Simulation summary

According to ωB97M-V//PBE0-D3(BJ), the gas-phase reaction SiH2Br2 + NH3 → SiHBr2(NH2) + H2 (remark: not checked against measurements; the barrier from the reactants' complex may be much higher) has a ΔH‡ (298 K), one step, relative to separated reactants of 144.4 kJ mol⁻¹, a ΔG‡ (298 K, 1 bar), one step, relative to separated reactants of 187 kJ mol⁻¹, a ΔG‡ (500 K, 1 bar), one step, relative to separated reactants of 216 kJ mol⁻¹ and a ΔG‡ (700 K, 1 bar), one step, relative to separated reactants of 245 kJ mol⁻¹.
At the r2SCAN level, an O atom (bonded to 3 In and 1 Zn; to 3 In without the defect; 2.59 Å from the defect) at an O vacancy holding one H (charge -1; as H on metal; the missing O was bonded to 2 In and 1 Ga; nearest metals Ga at 1.8 Å, In at 2.2 Å, Zn at 2.7 Å, Ga at 3.0 Å and In at 3.2 Å) in amorphous InGaZnO4 with a low mass density of 4.75 g cm⁻³ (remark: not checked against measurements; a learned potential made the glass; it may ionize in a larger cell; metals trap two of the electrons, and in HSE06 such forms are almost never as stable as charge +1; without the cell's charged background, about 0.2 eV higher per unit of positive charge; with the core hole its sign may differ) shows an initial-state O 1s binding energy relative to the average for oxygen in the defect-free film of 0.03 eV and a defect-induced initial-state shift in the O 1s binding energy of the same atom of 0.23 eV.
At the r2SCAN+rVV10 level, SiMe4 adsorbed on fluorinated α-Al2O3(0001), with 15.3 bridging F per nm² (coverage 0.73 per nm², intact) shows a shortest non-bonded adsorbate H to surface F distance of 2.55 Å.
At the PBEsol ΔSCF on r2SCAN+rVV10 geometries level, a Si atom (in C2H9N2Si; bonded to H and 2 N, and to N of the surface) of the adsorbed product of the step N-SiH(NMe2)2* + NH3 → N-SiH(NH2)(NMe2)* + HNMe2 (earlier: SiH(NMe2)3 binds at N-H and loses NMe2 as HNMe2) on β-Si3N4(0001) surface with 6.0 NH2 and 6.0 NH groups per nm² (coverage 0.67 per nm²) (remark: its lab check passed, but had no case like this; the product may have lower forms) shows a Si 2p3/2 core ionization energy (relative to the vacuum level of the surface with no adsorbate, calibrated using one experimental peak) of 104.99 eV and a Si 2p3/2 chemical shift referenced to the substrate's own Si 2p3/2 line of 0.44 eV.